First-principles data

RhPd<sub>5</sub> (P4/mmm), -1% biaxial strain in the (100) plane by rev-vdW-DF2 -> density of states within about 0.2 eV of the Fermi level 2.041 states/eV per atom, energy relative to the unstrained cell 2.603 meV/atom, mean in-plane stress, positive in tension -2.829 GPa
Ta7Mo (Cmmm) by optPBE-vdW -> density of states within about 0.2 eV of the Fermi level 1.229 states/eV per atom
BaZnSn (C2/m) by OFR2 -> density of states within about 0.2 eV of the Fermi level 0.150 states/eV per atom
GdSnN (P4/nmm), at 1 GPa by DFT (r2SCAN) -> density of states within about 0.2 eV of the Fermi level 0.458 states/eV per atom, spin polarisation near the Fermi level 27.24 %, largest spin moment on one atom 6.872 μB
L21 ScPd<sub>2</sub>In by r²SCAN+D3(BJ)-ATM -> density of states within about 0.2 eV of the Fermi level 0.466 states/eV per atom, mean Fermi velocity 6.812 10⁵ m/s
Au3In (I4/mmm) by hybrid DFT (HSE06) -> density of states within about 0.2 eV of the Fermi level 0.263 states/eV per atom, mean Fermi velocity 13.40 10⁵ m/s
Sr2FeAuP2 (P-6m2) by DFT (r2SCAN) (remark: not the ground state) -> density of states within about 0.2 eV of the Fermi level 0.567 states/eV per atom, spin polarisation near the Fermi level -62.24 %, largest spin moment on one atom 2.961 μB
VTiGe (P-62m) by r²SCAN+rVV10 -> density of states within about 0.2 eV of the Fermi level 0.735 states/eV per atom
CuSnBi (P6<sub>3</sub>mc) by DFT-PBEsol -> density of states within about 0.2 eV of the Fermi level 0.410 states/eV per atom
GaIn3As4 (P-3m1), +1.5% shear strain between [1-100] and [0001] by DFT-PBEsol (remark: doubtful) -> density of states within about 0.2 eV of the Fermi level 0.414 states/eV per atom
TiNbNi<sub>2</sub>Zn<sub>2</sub> (P-3m1), -2% uniaxial strain along [1-100] by DFT-PBEsol -> density of states within about 0.2 eV of the Fermi level 0.428 states/eV per atom, energy relative to the unstrained cell 4.305 meV/atom, uniaxial stress, positive in tension -5.281 GPa
NbNi<sub>2</sub> (Immm), +1.2% biaxial strain in the (001) plane by DFT (r2SCAN) -> density of states within about 0.2 eV of the Fermi level 0.690 states/eV per atom, mean Fermi velocity 3.727 10⁵ m/s, energy relative to the unstrained cell 3.909 meV/atom, mean in-plane stress, positive in tension 4.084 GPa